When a surface Hf atom (bonded to 6 O, and to O of the adsorbate; 1.1 Å below the adsorbate-free surface's top heavy atom) beside the adsorbed product of the step O-H* + MoO2Cl2 → O-MoO2Cl* + HCl on hydroxylated monoclinic HfO₂(001) surface (7.6 bridging OH/nm²) (adsorbed at an areal density of 0.95/nm²) is calculated with r²SCAN+rVV10 (remark: the product may have lower forms), the shortest Hf-O bond distance is 2.00 angstrom, the longest Hf–O bond length is 2.29 angstrom and the substrate–adsorbate bond distance d(Hf–O) is 2.28 angstrom.